Calculated properties

r²SCAN gives Al1 Hf2 N3 Ti2 in P6_3/mmc, No. 194 (+2% (0001) biaxial strain, out-of-plane dimension fixed) a mean distance to the nearest neighbour of 2.278 Å, a shortest distance from Hf to its first shell of neighbours of 2.214 Å and a longest distance from Hf to its first shell of neighbours of 2.283 Å. GGA-PBE gives Au2 Li4 Pb1 Sn1 in R3m, No. 160 (same cell size and shape as Li4Au2GaPb) a mean distance to the nearest neighbour of 2.774 Å and a mean distance from the Sn site to its 8 nearest neighbours of 2.784 Å. GGA-PBEsol predicts that C3 Hf1 Nb4 in P6_3/mmc, No. 194 (+3% (0001) biaxial strain, out-of-plane dimension fixed) has a mean distance to the nearest neighbour of 2.342 Å, a shortest distance from Nb to its first shell of neighbours of 2.190 Å and a longest distance from Nb to its first shell of neighbours of 2.273 Å. GGA-PBEsol predicts that Ba2 O6 Sn1 Ti1 in I4/mmm, No. 139 (same cell size and shape as Pb2SnTiO6) has a mean distance to the nearest neighbour of 2.139 Å and a mean distance from the Ba site to its 8 nearest neighbours of 2.836 Å.